Computed values

crystal  case  theory  remark  result
α-cristobalite SiO2(101) at a hydroxyl coverage of 4.9 nm⁻² (one OH per silanol Si)  reaction O-Zr(NEtMe)3* + H2O + H2O → O-Zr(NEtMe)2(OH)* + HNEtMe + H2O (co-reactant's ligand exchange; following O-H* + Zr(NEtMe)4 → O-Zr(NEtMe)3* + HNEtMe; the grafted Zr is bonded to one O and one OH of the surface), 1.63 nm² supercell  r2SCAN+rVV10  other bonds change too  ZPE correction to the activation energy relative to the adsorbed state -0.07 eV; ΔZPE‡ relative to the separated reactants 0.15 eV; ZPE(separated products) − ZPE(separated reactants) 0.16 eV
(111) surface of germanium with every outermost atom terminated by a single hydrogen atom  etch step (*Ge)GeH2(OH) → *GeH + GeH(OH)(g) (GeH(OH) leaving), 1.25 nm² surface cell  r2SCAN+rVV10  -  zero-point energy correction to the activation energy -0.08 eV; ΔZPE (separated products minus reactants) -0.07 eV